Calculated properties

Crystal, Symmetry, Case, Theory, Computed bandgap [eV]
sulvanite Cu3NbS4, P-43m, on the r2SCAN structure, "G0W0@r²SCAN, plus r²SCAN's shift by spin-orbit coupling", 2.74
SnZnCu₂TeSe₃, Cm, -, GW (G0W0@HSE06), 0.77